Calculated properties

compound & case & theory & remark & result \\
\hline
aqueous [InCl3(OH)(H2O)2]⁻ ion & distorted octahedral coordination, spin singlet & ωB97M-V/SMD//B3LYP-D4 with no outer waters & - & IAO-derived charge on the indium atom 1.21 e; average Cl ligand charge (IAO) -0.60 e; hydroxo ligand charge q(OH) from IAO population analysis -0.66 e; IAO group charge averaged over the water ligands 0.12 e; intrinsic atomic orbital (IAO) charge of the most positive hydrogen 0.428 e \\
[In(HSO4)(H2O)5]2+ (solvent: water) & octahedral, singlet, ligand bound by 1 sulfuryl O, protonated at sulfuryl O; ligand, in any protonation state: sulfate & ωB97M-V/SMD//B3LYP-D4 with no outer waters & - & IAO-derived charge on the indium atom 1.72 e; intrinsic atomic orbital charge on the hydrogen sulfate ligand -0.66 e; IAO group charge averaged over the water ligands 0.19 e; intrinsic atomic orbital (IAO) charge of the most positive hydrogen 0.452 e \\
aqueous [In(C3H5O3)(H2O)4]²⁺ & octahedral, singlet, ligand bound by 1 alcohol OH and 1 carboxyl O, protonated at coordinated alcohol O; ligand, in any protonation state: L-lactate & ωB97M-V/SMD//B3LYP-D4 with no outer waters & - & IAO-derived charge on the indium atom 1.71 e; intrinsic atomic orbital charge on the L-lactate ligand -0.5 e; IAO group charge averaged over the water ligands 0.20 e; intrinsic atomic orbital (IAO) charge of the most positive hydrogen 0.451 e \\
[In(OH)(H2O)5]2+ (solvent: water) & singlet octahedral complex & ωB97M-V/SMD//B3LYP-D4 with no outer waters & - & IAO-derived charge on the indium atom 1.70 e; IAO group charge averaged over the water ligands 0.18 e; hydroxo ligand charge q(OH) from IAO population analysis -0.60 e; intrinsic atomic orbital (IAO) charge of the most positive hydrogen 0.445 e \\
aqueous [In(H3SiO4)2(H2O)4]⁺ & octahedral, singlet, ligand bound by 2 O, protonated at O ×6; ligand, in any protonation state: silicate & ωB97M-V/SMD//B3LYP-D4 with no outer waters & - & IAO-derived charge on the indium atom 1.61 e; average IAO charge per H3SiO4 ligand -0.59 e; IAO group charge averaged over the water ligands 0.14 e; intrinsic atomic orbital (IAO) charge of the most positive hydrogen 0.441 e \\
aqueous [In(C5H7O2)(H2O)4]²⁺ & octahedral, singlet, ligand bound by 2 carbonyl O; ligand, in any protonation state: acetylacetonate & ωB97M-V/SMD//B3LYP-D4 with no outer waters & a structure keeps a stray imaginary mode & IAO-derived charge on the indium atom 1.69 e; intrinsic atomic orbital charge on the acetylacetonate ligand -0.44 e; IAO group charge averaged over the water ligands 0.19 e; intrinsic atomic orbital (IAO) charge of the most positive hydrogen 0.448 e \\
[InF(H2O)5]2+ (solvent: water) & singlet octahedral complex & ωB97M-V/SMD//B3LYP-D4 with no outer waters & - & IAO-derived charge on the indium atom 1.75 e; IAO charge on the F ligand -0.70 e; IAO group charge averaged over the water ligands 0.19 e; intrinsic atomic orbital (IAO) charge of the most positive hydrogen 0.448 e \\
aqueous [In(C6H15NO3)(H2O)3]³⁺ & capped octahedral, singlet, ligand bound by 3 alcohol OH and 1 amine N, protonated at coordinated alcohol O ×3; ligand, in any protonation state: triethanolamine & ωB97M-V/SMD//B3LYP-D4 with no outer waters & - & IAO-derived charge on the indium atom 1.56 e; intrinsic atomic orbital charge on the triethanolamine ligand 0.89 e; IAO group charge averaged over the water ligands 0.18 e; intrinsic atomic orbital (IAO) charge of the most positive hydrogen 0.441 e \\
aqueous [In(C2O4)(H2O)4]⁺ & octahedral, singlet, ligand bound by 2 carboxyl O; ligand, in any protonation state: oxalate & ωB97M-V/SMD//B3LYP-D4 with no outer waters & - & IAO-derived charge on the indium atom 1.71 e; intrinsic atomic orbital charge on the oxalate ligand -1.47 e; IAO group charge averaged over the water ligands 0.19 e; intrinsic atomic orbital (IAO) charge of the most positive hydrogen 0.450 e \\